Simulation summary

At the r²SCAN+rVV10 level, tantalum tetratelluride [P4/ncc, no. 130] shows a Wulff shape elongation of 1.78, a flatness of the Wulff construction of 1, a surface area fraction of the dominant form on the equilibrium crystal shape of 52 %, a weighted surface energy of the Wulff shape of 0.35 J m-2, a formation energy ΔE_f for a 5 nm crystallite of -0.209 eV per atom and a degree of sphericity of the equilibrium crystal habit of 0.88.
According to r²SCAN, NiAuBi₃ [P2₁/m, no. 11] has a volume of 25.0 A^3/atom.
At the r²SCAN+U level, α-FeSO4 [Cmcm] shows a site magnetic moment (max.) of 3.46 μ_B, a magnetic polarization J of 0.00 T and an energy gain of the FM state over the most stable alternative spin configuration of -6 meV per magnetic atom. Experiment gives it an ordered moment of 4.1 μB (CrVO4 type, for Fe).
According to HSE, Na2Pb3Br8 [C2/m] has a theoretical band gap of 3.81 eV.
According to r²SCAN+rVV10, KSbS₂ [C2/c, no. 15] has a formation energy per atom of -0.87 eV per atom.
At the r²SCAN+U level, Ag₂CuFeO₄ [C2/m, no. 12] shows a site magnetic moment (max.) of 3.78 μ_B, a magnetic polarization J of 0.07 T, an absolute value of the spin polarization at E_F of 56 % and an energy gain of the FM state over the most stable alternative spin configuration of -14 meV per magnetic atom.
According to the study of doping limits (r²SCAN, against HSE06's band edges), SnIrSe [P21] has a lowest Fermi level attainable by p-type doping, referenced to the VBM of 0.00 eV and an n-type Fermi-level pinning position below the conduction band edge of -0.09 eV.
At the r²SCAN level, interstitial He in B1 yttrium arsenide shows a difference in total cell magnetic moment (with minus without one interstitial He atom) of 0.00 μ_B.
At the r²SCAN level, Ba7BiRu16O48 [P31m] (remark: the magnetic order is undecided) shows a site magnetic moment (max.) of 1.37 μ_B and a magnetic polarization J of 0.01 T.
At the r²SCAN0 level, Sr23CaZr4O32 [Cmmm] shows a ρ_calc of 4.75 g cm⁻³ and an energy above the convex hull of competing phases of 23 meV/atom.
According to optB86b-vdW, HfTaSe(001) surface [P4/nmm, no. 129] has a workfunction of 4.10 eV.
According to r²SCAN, the (001) surface of SrSnS3 [Pnma] has an IP of 6.64 eV.
According to r²SCAN+rVV10, CaZn₂F₆ [Pbcn, no. 60] has a ρ_calc of 4.39 g cm⁻³, an energy above the convex hull of competing phases of 10 meV/atom and an E_coh of 4.38 eV per atom.
According to r²SCAN+rVV10, Mn2TiSe6 [P-3m1] has a volume of 21.4 A^3/atom.
At the r²SCAN level, La₂Th₂Ir₆O₁₉ [C2, no. 5] shows a ρ_calc of 10.15 g cm⁻³, an energy above the convex hull of competing phases of 99 meV/atom, an E_coh of 6.02 eV per atom and a D(E_F) of 0.28 per eV per atom.
According to GGA-PBEsol, YTi₂Ga₄ [I4/mmm, no. 139] has a shear modulus G of 64 GPa and a Young modulus of 160 GPa.
At the r²SCAN level, CuMnHfS₄ [Imma, no. 74] shows a volume of 19.1 A^3/atom.
At the r²SCAN level, Y2Cu2Sn [P4/mbm] shows a ρ_calc of 6.71 g cm⁻³, an energy above the convex hull of competing phases of 55 meV/atom, an E_coh of 4.35 eV per atom and a D(E_F) of 0.54 per eV per atom.
At the RPBE level, YNiGa₂(010) surface [Cmcm, no. 63] (remark: on (010), next to Ga, Ni and Y) shows a RPBE dissociative adsorption energy of N₂ (adjacent fragments) of 0.07 eV.
At the r²SCAN+rVV10 level, CrAu₄ [I4/m, no. 87] shows a shear modulus G of 41 GPa and a Young modulus of 114 GPa.
According to r²SCAN, Fe₅Sn [C2/m, no. 12] has a volume of 13.1 A^3/atom.
At the r²SCAN level, LiCo11Ga24 [I4/mmm] shows a magnetic moment of 0.00 μB/atom.
At the r²SCAN+rVV10 level, Ca₃MoO₆ [R3, no. 146] shows a ρ_calc of 3.95 g cm⁻³, an energy above the convex hull of competing phases of 28 meV/atom and an E_coh of 5.94 eV per atom.
According to r²SCAN+rVV10, MgGa₂SnAs₄ [I4̄, no. 82] has a ρ_calc of 4.88 g cm⁻³, an energy above the convex hull of competing phases of 20 meV/atom and an E_coh of 3.35 eV per atom.
According to the study of a molecule's splitting in DFT (r²SCAN, on a path from the gas that only a learned potential relaxed), Co₃Ni₅(012) surface [P2/m, no. 10] (remark: on (012)) has a ΔE‡_diss from H₂S(g) (r²SCAN) of 0.00 eV.
According to HSE, CsBiCl₄ [C2/c, no. 15] has a theoretical minimum direct band gap of 4.59 eV.
According to r²SCAN+rVV10, Ba₂HfTiO₆(310) surface [P4mm, no. 99] has a specific surface energy of 1.60 J m-2.
At the r²SCAN level, Ti₆CrCo₅ [Cmmm, no. 65] shows a Wulff shape elongation of 1.01, a flatness of the Wulff construction of 1.01, a weighted surface energy of the Wulff shape of 2.347 J m-2, a formation energy ΔE_f for a 5 nm crystallite of -0.072 eV per atom and a degree of sphericity of the equilibrium crystal habit of 0.94.
According to HSE, Bi₂Si₃O₉ [P6₃/m, no. 176] has a magnetic moment of 0.00 μB/atom.
According to r²SCAN, LaPdCuGa₂ [P4/nmm, no. 129] (face: (1 1 2)) has a surface energy γ of the (112) face with its energetically favored termination of 1.10 J m-2.
According to HSE, ScAl₃N₄ [Cm, no. 8] has a theoretical minimum direct band gap of 5.09 eV.
According to r²SCAN+rVV10, GeSiS₄ [P2₁/c, no. 14] has a ρ_calc of 2.62 g cm⁻³, an energy above the convex hull of competing phases of 11 meV/atom and an E_coh of 4.10 eV per atom.